Relaxed structures from a DFT study of Cd on Zn's site at the perfect basal screw dislocation in ZnO (P63mc)

They can include metastable forms and reference structures, such as a clean host or a free molecule. Learned potentials proposed many of the starting structures, and made any amorphous part.

The defect in the dipole's cell (CdO288Zn287), relaxed in r2SCAN:
576
Lattice="16.8602 -15.5683 1.6174 16.7856 15.5684 -1.618 0 0 12.941" pbc="T T T"
O 23.572 7.473 -0.685
Zn 10.488 8.074 -0.646
O 12.355 7.465 -0.465
Zn 21.715 8.109 -0.488
O 21.719 10.086 -0.472
Zn 12.358 10.68 -0.473
O 21.719 4.879 -0.396
Zn 12.361 5.492 -0.396
O 17.967 7.483 -0.391
Zn 16.098 8.1 -0.382
O 16.101 10.075 -0.385
Zn 17.968 10.7 -0.381
O 16.103 4.882 -0.305
Zn 17.968 5.509 -0.304
O 17.965 12.675 -0.302
Zn 16.095 13.292 -0.293
O 12.337 2.276 -0.185
Zn 21.719 2.903 -0.238
O 17.958 2.291 -0.139
Zn 16.091 2.911 -0.13
O 16.123 -0.305 0.134
Zn 17.983 0.326 0.137
O 21.767 -0.299 0.18
Zn 12.381 0.315 0.194
O 3.932 2.286 0.209
Zn 30.111 2.906 0.186
O 17.994 -2.897 0.31
Zn 16.126 -2.278 0.299
O 12.386 -2.908 0.381
Zn 21.751 -2.279 0.402
O 10.537 -0.304 0.412
Zn 23.615 0.324 0.445
O 26.329 2.24 0.375
Zn 7.712 2.863 0.461
Zn 10.53 -2.268 0.579
O 7.712 4.841 0.591
Zn 26.371 5.471 0.604
O 10.527 -5.498 0.675
Zn 23.614 -4.886 0.676
O 23.601 -2.911 0.659
Zn 24.517 8.097 0.933
O 27.358 -5.519 0.959
Zn 6.796 -4.856 0.96
O 6.789 -2.877 1.007
O 24.532 4.831 1.005
Zn 9.548 5.468 1.009
O 9.546 7.446 0.973
Zn 27.364 -2.285 1.062
Zn 24.541 2.854 1.104
O 20.773 7.482 1.125
O 13.299 10.064 1.144
Zn 20.776 10.701 1.147
O 29.224 -2.916 1.247
Zn 4.926 -2.272 1.222
O 13.301 4.873 1.222
Zn 20.776 5.507 1.22
O 15.162 7.476 1.235
Zn 13.293 8.09 1.153
Zn 18.906 8.103 1.227
O 18.909 10.079 1.234
Zn 15.163 10.692 1.235
O 27.393 -0.321 1.26
Zn 6.781 0.351 1.289
O 9.486 2.244 1.253
O 18.91 4.889 1.312
Zn 15.166 5.502 1.313
O 15.163 12.666 1.324
Zn 18.904 13.296 1.317
O 4.938 -0.298 1.433
Zn 29.23 0.314 1.442
O 20.761 2.283 1.385
Zn 13.285 2.906 1.434
O 32.964 -0.304 1.492
Zn 1.184 0.322 1.496
O 15.15 2.286 1.488
Zn 18.902 2.916 1.474
O 15.191 -13.283 1.748
O 18.947 -0.3 1.743
Zn 15.186 0.317 1.749
Zn 18.933 -12.653 1.754
O 13.326 -0.31 1.817
Zn 20.809 0.334 1.792
O 29.17 2.276 1.809
Zn 4.877 2.915 1.829
O 18.945 -10.68 1.919
Zn 15.203 -10.066 1.922
O 15.19 -2.901 1.918
Zn 18.937 -2.275 1.921
O 13.338 -10.694 2.014
Zn 20.811 -10.06 2.005
O 15.197 -8.092 2
Zn 18.942 -7.465 2.007
O 18.944 -5.489 2.003
Zn 15.197 -4.875 2.004
O 20.804 -2.892 2.023
Zn 13.322 -2.28 1.997
Zn 9.547 0.331 2.019
Zn 27.314 2.892 1.99
O 20.808 -8.087 2.108
Zn 13.329 -7.476 2.084
O 13.331 -5.501 2.099
Zn 20.812 -4.87 2.093
O 24.628 -0.3 2.071
O 6.708 2.251 2.053
O 9.573 -2.89 2.201
O 27.326 4.856 2.223
Zn 6.76 5.473 2.214
O 9.58 -8.118 2.265
Zn 24.553 -7.49 2.305
O 24.56 -5.511 2.29
Zn 9.587 -4.865 2.289
Zn 24.57 -2.271 2.257
O 23.577 7.454 2.544
O 7.733 -5.493 2.579
Zn 26.414 -4.883 2.575
Zn 7.742 -2.249 2.632
O 10.505 4.852 2.627
Zn 23.584 5.474 2.62
Zn 10.486 8.082 2.589
O 26.404 -2.908 2.672
Zn 21.72 8.098 2.743
O 3.985 -2.891 2.837
O 23.532 2.241 2.756
O 21.716 4.886 2.838
Zn 12.359 5.494 2.839
O 12.352 7.467 2.771
O 17.968 7.483 2.843
O 21.72 10.077 2.761
Zn 12.356 10.683 2.762
Zn 30.154 -2.282 2.868
O 7.79 -0.276 2.865
Zn 26.382 0.321 2.873
Zn 10.481 2.892 2.873
O 16.104 4.882 2.93
Zn 17.97 5.509 2.928
Zn 16.099 8.1 2.853
O 16.103 10.075 2.851
Zn 17.97 10.699 2.853
O 17.968 12.673 2.933
Zn 16.098 13.291 2.943
O 12.336 2.276 3.049
Zn 21.704 2.913 3.004
O 2.129 -0.3 3.11
O 30.169 -0.313 3.056
Zn 3.992 0.336 3.058
Zn 32.027 0.316 3.115
O 17.96 2.289 3.091
Zn 16.094 2.91 3.104
O 17.997 -13.28 3.37
Zn 16.131 -12.659 3.365
O 16.135 -0.304 3.364
O 21.758 -0.299 3.417
Zn 12.378 0.315 3.429
Zn 18.001 0.322 3.356
O 3.932 2.286 3.445
Zn 30.115 2.906 3.424
O 16.141 -10.687 3.539
Zn 18.007 -10.059 3.536
O 17.998 -2.894 3.54
Zn 16.128 -2.277 3.533
O 21.752 -10.682 3.622
Zn 12.397 -10.073 3.632
O 18.004 -8.085 3.625
Zn 16.135 -7.468 3.617
O 16.137 -5.493 3.623
Zn 18.005 -4.869 3.62
O 12.384 -2.91 3.616
Zn 21.749 -2.275 3.637
O 10.535 -0.304 3.647
Zn 23.598 0.354 3.609
O 26.317 2.243 3.605
O 12.387 -8.098 3.701
Zn 21.755 -7.471 3.723
O 21.755 -5.493 3.71
Zn 12.389 -4.883 3.714
Zn 7.712 2.863 3.697
Zn 10.529 -2.268 3.815
O 7.713 4.84 3.827
Zn 26.373 5.477 3.841
O 23.611 -8.116 3.924
Zn 10.522 -7.481 3.884
O 10.526 -5.503 3.908
Zn 23.617 -4.867 3.904
O 23.606 -2.89 3.875
O 27.354 -5.509 4.191
Zn 6.794 -4.856 4.196
O 6.788 -2.877 4.243
O 24.534 4.845 4.242
Zn 9.548 5.472 4.245
O 9.545 7.45 4.207
Zn 24.515 8.094 4.163
Zn 27.357 -2.274 4.292
Zn 24.537 2.869 4.349
O 20.773 7.486 4.359
Zn 13.292 8.091 4.388
O 13.298 10.065 4.377
Zn 20.777 10.699 4.379
O 29.214 -2.913 4.481
Zn 4.926 -2.271 4.457
O 27.371 -0.311 4.473
Zn 6.782 0.352 4.524
O 9.486 2.244 4.49
O 13.3 4.874 4.457
O 18.907 4.89 4.546
Zn 15.165 5.502 4.547
Zn 20.773 5.512 4.454
O 15.161 7.477 4.47
Zn 18.906 8.105 4.462
O 18.909 10.08 4.47
Zn 15.162 10.693 4.469
O 20.753 2.287 4.624
O 15.162 12.667 4.558
Zn 18.905 13.296 4.552
O 4.939 -0.297 4.668
O 32.971 -0.305 4.728
Zn 1.19 0.323 4.731
Zn 29.214 0.313 4.673
O 15.148 2.285 4.719
Zn 13.284 2.906 4.668
Zn 18.895 2.917 4.709
O 15.195 -13.283 4.985
Zn 18.934 -12.652 4.988
O 13.326 -0.31 5.049
O 18.944 -0.3 4.975
Zn 15.186 0.317 4.975
Zn 20.805 0.337 5.024
O 29.166 2.276 5.042
O 15.19 -2.901 5.15
Zn 4.877 2.917 5.065
O 13.339 -10.693 5.249
O 18.945 -10.68 5.154
Zn 15.204 -10.066 5.157
Zn 20.811 -10.059 5.239
O 15.197 -8.091 5.235
Zn 18.943 -7.465 5.241
O 18.945 -5.489 5.237
Zn 15.197 -4.875 5.238
Zn 13.322 -2.28 5.231
Zn 18.936 -2.274 5.156
O 24.617 -0.282 5.242
Zn 27.311 2.893 5.218
O 20.809 -8.085 5.34
Zn 13.329 -7.475 5.318
O 13.331 -5.5 5.333
Zn 20.813 -4.87 5.326
O 20.803 -2.892 5.256
Zn 9.548 0.331 5.255
O 6.708 2.252 5.289
O 9.573 -2.891 5.436
Zn 6.761 5.476 5.448
O 9.582 -8.112 5.501
Zn 24.553 -7.482 5.538
O 24.557 -5.503 5.521
Zn 9.587 -4.867 5.522
Zn 24.564 -2.252 5.48
O 27.329 4.857 5.457
O 7.733 -5.495 5.811
Zn 26.411 -4.872 5.808
Zn 23.578 5.49 5.85
O 23.574 7.469 5.778
Zn 10.485 8.087 5.822
O 26.396 -2.897 5.904
Zn 7.742 -2.25 5.867
O 10.505 4.854 5.862
O 23.528 2.255 5.99
O 12.35 7.47 6.006
Zn 21.717 8.106 5.977
O 21.719 10.083 5.996
Zn 12.355 10.684 5.996
O 3.986 -2.892 6.072
Zn 30.153 -2.281 6.099
O 7.791 -0.277 6.101
Zn 26.368 0.324 6.095
Zn 10.482 2.893 6.108
O 21.713 4.893 6.073
Zn 12.359 5.495 6.075
O 17.966 7.485 6.078
Zn 16.097 8.101 6.088
O 16.102 10.075 6.086
Zn 17.969 10.7 6.087
Zn 21.698 2.92 6.24
O 16.101 4.883 6.164
Zn 17.965 5.511 6.162
O 17.967 12.675 6.168
Zn 16.097 13.293 6.177
O 2.131 -0.3 6.347
O 30.173 -0.311 6.278
Zn 3.993 0.336 6.294
Zn 32.03 0.318 6.346
O 12.337 2.275 6.285
O 17.95 2.29 6.323
Zn 16.085 2.911 6.338
O 17.999 -13.279 6.607
Zn 16.134 -12.658 6.601
O 16.122 -0.306 6.594
Zn 17.984 0.323 6.579
O 21.756 -0.293 6.651
Zn 12.381 0.315 6.664
O 3.933 2.287 6.68
Zn 30.113 2.909 6.657
O 16.141 -10.686 6.775
Zn 18.007 -10.06 6.771
O 17.994 -2.898 6.771
Zn 16.126 -2.278 6.766
Zn 23.599 0.366 6.805
O 26.316 2.248 6.834
O 21.752 -10.679 6.857
Zn 12.398 -10.07 6.865
O 12.388 -8.096 6.936
O 18.003 -8.087 6.858
Zn 16.134 -7.468 6.852
O 16.135 -5.494 6.857
O 21.758 -5.498 6.94
Zn 12.391 -4.881 6.949
Zn 18.003 -4.872 6.853
O 12.386 -2.908 6.851
Zn 21.745 -2.27 6.872
O 10.537 -0.304 6.882
Zn 7.712 2.864 6.932
Zn 21.757 -7.475 6.955
Zn 10.53 -2.269 7.05
Zn 10.524 -7.474 7.117
O 10.527 -5.497 7.142
Zn 23.616 -4.86 7.134
O 23.604 -2.882 7.1
O 7.713 4.841 7.062
Zn 26.38 5.492 7.072
O 23.614 -8.113 7.158
O 27.351 -5.504 7.423
Zn 6.796 -4.857 7.431
O 9.542 7.452 7.439
Zn 24.514 8.094 7.4
O 6.789 -2.878 7.478
Zn 27.359 -2.272 7.521
O 24.54 4.882 7.467
Zn 9.547 5.473 7.478
Zn 24.543 2.905 7.561
O 20.77 7.496 7.593
Zn 13.292 8.093 7.623
O 13.298 10.067 7.611
Zn 20.776 10.699 7.616
O 29.215 -2.912 7.713
Zn 4.927 -2.273 7.693
O 27.396 -0.307 7.677
O 9.486 2.244 7.725
O 13.301 4.873 7.692
Zn 20.764 5.524 7.683
O 15.161 7.477 7.706
Zn 18.902 8.109 7.697
O 18.907 10.084 7.705
Zn 15.162 10.694 7.704
Zn 6.782 0.351 7.76
O 18.902 4.892 7.78
Zn 15.166 5.502 7.784
O 15.161 12.668 7.793
Zn 18.904 13.296 7.788
O 4.939 -0.299 7.904
Zn 29.232 0.32 7.898
O 20.739 2.29 7.854
Zn 13.285 2.905 7.904
Zn 18.88 2.92 7.942
O 32.968 -0.303 7.963
Zn 1.188 0.323 7.967
O 15.15 2.285 7.958
O 15.192 -13.282 8.219
Zn 18.935 -12.651 8.225
O 18.909 -0.306 8.199
Zn 15.189 0.316 8.214
Zn 20.768 0.339 8.239
O 13.328 -0.309 8.285
O 29.163 2.28 8.277
Zn 4.878 2.917 8.3
O 18.946 -10.678 8.39
Zn 15.204 -10.065 8.392
O 15.192 -2.901 8.387
Zn 18.933 -2.276 8.387
O 24.667 -0.274 8.4
Zn 27.307 2.899 8.449
O 13.339 -10.692 8.484
Zn 20.812 -10.055 8.475
O 15.197 -8.091 8.47
Zn 18.94 -7.47 8.477
O 18.939 -5.496 8.472
Zn 15.197 -4.875 8.474
O 20.793 -2.916 8.474
Zn 13.324 -2.279 8.466
Zn 9.549 0.331 8.49
O 6.708 2.252 8.524
O 20.81 -8.081 8.577
Zn 13.329 -7.474 8.554
O 13.332 -5.5 8.569
Zn 20.809 -4.888 8.555
O 9.586 -8.1 8.735
O 9.573 -2.889 8.671
Zn 24.569 -2.237 8.698
O 27.328 4.86 8.692
Zn 6.761 5.478 8.682
Zn 24.552 -7.474 8.773
O 24.555 -5.493 8.755
Zn 9.586 -4.866 8.758
O 7.733 -5.494 9.048
Zn 26.411 -4.866 9.042
O 23.573 7.467 9.016
O 26.397 -2.889 9.137
Zn 7.742 -2.25 9.102
O 10.504 4.855 9.096
Zn 23.576 5.482 9.085
Zn 10.487 8.081 9.053
O 23.528 2.415 9.197
O 12.352 7.467 9.24
Zn 21.716 8.101 9.215
O 21.719 10.081 9.233
Zn 12.355 10.687 9.229
O 3.985 -2.892 9.307
Zn 30.152 -2.28 9.332
O 7.792 -0.277 9.336
Zn 26.405 0.331 9.287
Zn 10.482 2.893 9.343
O 21.699 4.922 9.308
Zn 12.36 5.493 9.31
O 17.967 7.485 9.315
Zn 16.097 8.101 9.323
O 16.101 10.076 9.321
Zn 17.968 10.702 9.324
O 16.104 4.881 9.401
Zn 17.969 5.51 9.402
O 17.965 12.676 9.403
Zn 16.095 13.292 9.412
O 30.168 -0.309 9.514
Zn 3.992 0.336 9.529
O 12.337 2.276 9.52
Zn 21.67 2.951 9.462
O 2.129 -0.299 9.582
Zn 32.027 0.318 9.582
O 17.957 2.287 9.567
Zn 16.091 2.909 9.577
O 17.998 -13.279 9.841
Zn 16.132 -12.658 9.836
O 16.126 -0.305 9.834
Zn 17.993 0.318 9.826
O 21.595 -0.355 9.875
Zn 12.382 0.315 9.899
O 3.933 2.287 9.915
Zn 30.112 2.908 9.892
O 16.14 -10.686 10.011
Zn 18.007 -10.061 10.007
O 17.998 -2.897 10.01
Zn 16.128 -2.277 10.003
O 21.753 -10.679 10.092
Zn 12.399 -10.07 10.101
O 18.002 -8.087 10.096
Zn 16.134 -7.468 10.088
O 16.135 -5.494 10.093
Zn 18.004 -4.872 10.089
O 12.387 -2.907 10.087
Zn 21.719 -2.308 10.1
O 10.537 -0.304 10.118
O 26.308 2.243 10.068
O 12.388 -8.096 10.172
Zn 21.757 -7.467 10.193
O 21.759 -5.485 10.181
Zn 12.393 -4.879 10.185
Cd 23.596 0.397 10.223
Zn 7.712 2.864 10.167
O 23.61 -2.852 10.339
Zn 10.53 -2.269 10.285
O 7.713 4.842 10.296
Zn 26.388 5.499 10.309
O 23.612 -8.111 10.39
Zn 10.526 -7.469 10.353
O 10.528 -5.493 10.379
Zn 23.618 -4.845 10.367
O 27.356 -5.511 10.65
Zn 24.513 8.093 10.635
Zn 6.795 -4.858 10.666
O 6.789 -2.878 10.713
O 24.542 4.902 10.722
Zn 9.547 5.474 10.713
O 9.544 7.454 10.675
Zn 27.355 -2.268 10.76
Zn 24.554 2.947 10.807
O 20.771 7.494 10.836
O 13.296 10.066 10.845
O 29.215 -2.908 10.947
Zn 4.926 -2.272 10.927
O 27.371 -0.301 10.913
O 13.302 4.872 10.926
Zn 20.77 5.522 10.936
O 15.161 7.477 10.941
Zn 13.292 8.092 10.858
Zn 18.903 8.108 10.933
O 18.907 10.083 10.94
Zn 15.161 10.694 10.94
Zn 20.776 10.701 10.85
Zn 6.782 0.352 10.995
O 9.486 2.244 10.959
O 18.908 4.888 11.019
Zn 15.166 5.502 11.018
O 15.16 12.668 11.028
Zn 18.903 13.296 11.023
O 4.939 -0.298 11.139
Zn 29.218 0.314 11.132
O 20.758 2.281 11.093
Zn 13.286 2.904 11.139
O 32.966 -0.303 11.199
Zn 1.185 0.322 11.202
O 15.151 2.285 11.194
Zn 18.896 2.916 11.182
O 15.191 -13.282 11.454
Zn 18.934 -12.652 11.46
O 13.328 -0.309 11.522
O 18.905 -0.306 11.463
Zn 15.189 0.316 11.451
Zn 20.759 0.328 11.515
O 29.163 2.275 11.511
Zn 4.877 2.917 11.535
O 18.946 -10.679 11.625
Zn 15.203 -10.066 11.628
O 15.192 -2.901 11.622
Zn 18.931 -2.279 11.629
O 13.338 -10.692 11.72
Zn 20.811 -10.057 11.709
O 15.197 -8.091 11.706
Zn 18.941 -7.467 11.712
O 18.94 -5.492 11.708
Zn 15.197 -4.875 11.71
O 20.797 -2.905 11.739
Zn 13.324 -2.279 11.702
Zn 9.548 0.331 11.725
Zn 27.306 2.885 11.687
O 20.809 -8.083 11.809
Zn 13.328 -7.475 11.791
O 13.331 -5.501 11.805
Zn 20.809 -4.882 11.802
O 6.708 2.252 11.758
O 9.573 -2.89 11.907
O 24.712 -0.38 11.936
O 27.326 4.85 11.926
Zn 6.761 5.475 11.917
O 9.586 -8.096 11.971
Zn 24.551 -7.477 12.005
O 24.555 -5.493 11.986
Zn 9.586 -4.867 11.995
Zn 24.587 -2.333 11.986
O 7.733 -5.494 12.284
Zn 26.424 -4.9 12.28
Zn 7.742 -2.249 12.337
O 10.504 4.854 12.331
Zn 23.577 5.499 12.341
O 26.433 -2.93 12.379
O 23.546 2.212 12.437
O 3.985 -2.891 12.542
Zn 30.15 -2.282 12.569
O 7.791 -0.276 12.571
Zn 26.435 0.312 12.596
Zn 10.482 2.892 12.577
O 2.128 -0.3 12.817
O 30.16 -0.31 12.75
Zn 3.991 0.335 12.764
Zn 32.021 0.316 12.817
O 17.997 -13.28 13.076
Zn 16.132 -12.658 13.072
O 16.141 -10.686 13.246
Zn 18.007 -10.06 13.243
O 21.752 -10.679 13.327
Zn 12.396 -10.074 13.338
O 18.004 -8.086 13.332
Zn 16.134 -7.469 13.323
O 16.135 -5.494 13.329
Zn 18.003 -4.872 13.326
O 12.386 -8.099 13.408
Zn 21.753 -7.479 13.429
O 21.751 -5.502 13.419
Zn 12.391 -4.881 13.42
O 23.614 -8.112 13.625
Zn 10.523 -7.475 13.595
